Calculated properties

Calculations on F on the O site in Sr2VO4Br (space group Pbcm) with the study of a defect in HSE06 (on r²SCAN's structures) yield a HSE06 dopant donor ionization energy EC − ED of 2.19 eV and a depth of the deepest CTL from the closest band edge (HSE06 hybrid functional) of 2.19 eV. Calculations on Cu2GeTe3 (space group Imm2) with HSE06 with spin-orbit coupling yield a computed energy gap of 0.00 eV. With r2SCAN, we obtain for the (0001) rhombohedral ErOF surface a surface energy γ of 0.54 J/m2. Calculations on an In-on-Al antisite in In7AlAs8 (space group F-43m) with the study of a defect (r²SCAN+rVV10, against HSE06's band edges) yield an E_form (mid-gap Fermi level, growth conditions favoring the defect) of -0.17 eV and a ΔHf of the defect at EF = E_VBM + Eg/2 on its energetically preferred site, in its most favorable growth limit of -0.17 eV. Calculations on La16Ni7TiIr8O48 (space group P-1) with r²SCAN+U yield a compression modulus of 173 GPa. Calculations on the (001) surface of BaAl2Si2 (space group I4/mmm) with r2SCAN yield a work function of 1.57 eV. Calculations on Te2SeO7 (space group Pmn21) with r²SCAN+D4 yield a ΔHf of -0.93 eV/atom. Calculations on Ba2Si5N8 (space group Pmn21) with HSE06 yield a smallest vertical energy difference, up to 5 eV, between the electron band and the next band near the conduction band edge in HSE06 of 0.12 eV. With BEEF-vdW, on RPBE's structures, we obtain for the (11-20) Fe4RhGa2 surface (space group R-3m) an O adsorption energy (BEEF-vdW) of -0.78 eV. With r2SCAN, we obtain for the (211) surface of AsTe (space group Fm-3m) a surface energy γ of 0.27 J/m2. Calculations on BaZnBiSb (space group I4/mmm) with r²SCAN+rVV10, for its lowest face yield a surface formation energy per unit area of 0.58 J/m2 and a WF of 3.46 eV. Calculations on Y2Fe3Al (space group R-3m) with r2SCAN yield a ΔHf of -0.12 eV/atom. Calculations on tetragonal BaCu2S2 with HSE06 yield a computed minimum direct band gap of 1.42 eV. In experiments on BaCu2S2 (α, Pnma), the band gap is 2.3 eV. With r2SCAN, we obtain for the (131) Sc5ZrN6 surface (space group C2/m) (remark: on (131), next to N and Zr) a ΔE‡_diss(H2*, r²SCAN) of 0.58 eV, a kinetic barrier to dissociative adsorption of H2 gas with the r2SCAN meta-GGA of 0.482 eV, a r2SCAN dissociative adsorption energy of H2 (adjacent fragments) of 0.18 eV and a r2SCAN saddle-point energy for H2 dissociation of 0.48 eV. Calculations on the (100) Sr2CaP2 surface (space group Pnma) with r2SCAN yield a surface energy γ of 0.61 J/m2. Calculations on Ba2AgO3 (space group Cmcm) with r2SCAN yield a mass density of 6.53 g/cm^3, an energy relative to competing phases of -46 meV/atom and an E_coh of 4.62 eV/atom. With r2SCAN, we obtain for SrSn2O3 (space group Pnma) a compression modulus of 45 GPa. With HSE06, we obtain for Ga4SbP3 (space group I-42m) a computed energy gap of 1.63 eV. With r2SCAN, we obtain for CaAl5 (space group Cmcm) a G-modulus of 20 GPa and an E of 54 GPa. Calculations on the (010) La3Si2O surface (space group Cmmm) with r²SCAN+rVV10 yield a surface energy γ of 0.76 J/m2. Calculations on Na2AsSe2S (space group C2/m) with HSE06 yield a computed energy gap of 2.07 eV. With HSE06, we obtain for C6O2N4F6 (space group P21/c) a computed minimum direct band gap of 5.53 eV. With derived from HSE06, and from the study of self-trapping (r²SCAN, with the carrier's self-interaction removed), with any spin-orbit correction, we obtain for orthorhombic Y2TiO5 (space group Pnma) a computed band gap (including any spin-orbit correction) minus the self-trapped hole level depth of 3.34 eV. Calculations on Cu16Si8OSe16S7 (space group Pm) with r²SCANh yield a volume of 19.5 Å^3/atom.